Calculated properties

| Crystal | Symmetry | System | Functional | Remark | Result |
|---|---|---|---|---|---|
| HfZrSi2O8 | I-4m2 | - | DFT-PBEsol | - | volume 10.8 Å³/atom |
| CaTlBr3 | P21/m | - | DFT (LDA) | - | mean electron effective mass 0.58 m_e |
| HfNbPd | P4/nmm | - | DFT-PBEsol | - | bulk modulus 161 GPa |
| InAl4BAs6 | P3m1 | Zn substitutional on In (Zn_In), sublattice concentration 1/4 | DFT-r2SCAN | doubtful: the moment doesn't fit the electron count, so bands are partly filled on this k-mesh | net spin moment of the cell 0.556 μB; largest spin moment on one atom 0.044 μB |
| Ir3Ni(110) surface | Pmmm | 6.5 Å thick film | DFT (LDA) | - | density of states within about 0.2 eV of the Fermi level 1.530 states/eV per atom |
| Cs2BaZnCdS4 | Cm | - | DFT-PBEsol | - | volume 30.1 Å³/atom |
| Fe2Co3Ni4 | C2/m | (001) surface, 10.5 Å film | DFT-r2SCAN | - | mean distance to the nearest neighbour 2.416 Å; distance between the film's outermost nuclei 8.956 Å; shortest distance between two atoms 2.393 Å |
| CoPt2Ni3(11-20) surface | P3m1 | 6.6 Å thick film | PET-OMat-S (machine-learned potential) | - | surface energy 2.19 J/m2 |
| Zn2C2P3N | Cc | - | DFT-HSE06 | - | density 2.572 g/cm³; mean distance to the nearest neighbour 1.641 Å; lattice constant a 5.985 Å; lattice constant b 14.30 Å; lattice constant c 8.176 Å; β of the conventional cell 105.0 ° |
| Sb6S4Te5 | - | sheet | MS0 | doubtful | electron affinity 4.31 eV |
| Ga6AlAs6Sb | R3m | neutral Ga interstitial (Ga_i), 42-atom supercell, elemental reference states | OFR2 | doubtful: it includes the strain energy of another functional's geometry | formation energy 2.40 eV |
| TiW3(0001) surface | R-3m | 5.5 Å thick film | WC | - | work function 3.40 eV |